WMoCu2Al8 (space group P312), neutral Mo-on-Cu antisite (next to 9 Al and 3 W), 36-atom cell by DFT-r2SCAN -> avg. 1NN radial relaxation around the defect (+ outward, − inward) 0.019 Å, largest displacement magnitude among host-lattice atoms 0.136 Å
Sc3Zr3MnSb2 (space group #189), neutral V_Sb center, 27-atom supercell by r2SCAN+rVV10 -> density of states N(E) averaged over approximately EF ± 0.4 eV 0.844 states/eV per atom, degree of spin polarisation around EF 26.61 %, M_tot per cell 5.857 μB, highest spin moment of any atom 3.062 μB
Ag3Zn3Al2 (space group C2/m), (010) surface, 4.6 Å film by DFT-PBEsol -> density of states N(E) averaged over approximately EF ± 0.2 eV 0.506 states/eV per atom
TaIr2Cu (space group #139), Ru_Ir center, 1 of 16 replaced by DFT-HSE06 -> density of states N(E) averaged over approximately EF ± 0.4 eV 0.383 states/eV per atom
Ta4AlC3 MAX phase, Mg_Ta center (6-fold site), 4.17% Mg-doped by DFT-r2SCAN -> unit-cell parameter a 3.118 Å, lattice parameter c 24.20 Å, avg. dopant–NN distance (6 neighbors) 2.248 Å, volumetric strain based on volume per atom -0.231 %
ScBi3S6 (space group #148), I_S center (site 1 of 2), 4.17% I-doped by DFT-PBEsol -> unit-cell parameter a 11.43 Å, lattice parameter c 13.81 Å, avg. dopant–NN distance (4 neighbors) 3.188 Å, volumetric strain based on volume per atom 1.295 %
RuIr3Si2 (space group Pmc21) by DFT-r2SCAN -> density of states N(E) averaged over approximately EF ± 0.4 eV 0.480 states/eV per atom
Pb2Cd6Se4TeS3 (space group #42) by WC -> calculated bandgap 0.94 eV
BaSrAgB2S6 (space group Cm) by DFT (LDA) (remark: doubtful: it includes the strain energy of another functional's geometry) -> energy of mixing ΔE_mix (reference states: Ba2AgB2S6 and Sr2AgB2S6, both in space group C2/m) 2.108 meV per atom
W2Rh9Zn (space group P4/mmm) by DFT-PBEsol -> elastic constant C33 403.7 GPa, elastic constant C44 174.6 GPa, isotropic Poisson ratio (VRH) 0.273
Ca4In2O (space group #141), Mg_Ca center (13-fold site), 1 of 16 replaced by optB88-vdW -> density of states N(E) averaged over approximately EF ± 0.4 eV 0.313 states/eV per atom
Mg6SSe5 (space group #12), (010) surface, 17.2-Å-thick slab by DFT-PBEsol -> EA 3.80 eV